Calculated properties

L12 Ni3Sn, iridium incorporated on the nickel sublattice, 1 out of 24 by DFT-PBEsol → substitution energy 0.48 eV
Cu2CrSe4 (space group I-42m, #121), two-dimensional crystal, number of layers: 1 by HLE17 → electron affinity 6.40 eV
Ca3LaTi4O12 (space group Pm, #6), scandium incorporated on the titanium sublattice (site 2 of 2), 1 out of 8 by DFT-r2SCAN → lattice parameter a 5.436 Å, b-axis length 7.739 Å, cell parameter along the c axis 5.509 Å, mean dopant-site bond length (CN = 6) 2.070 Å, per-atom volume change ΔV/V0 1.054 %
HfPdZn2 (space group F-43m), (110) surface, 8.9 Å film by DFT-r2SCAN → specific surface energy 1.57 J/m²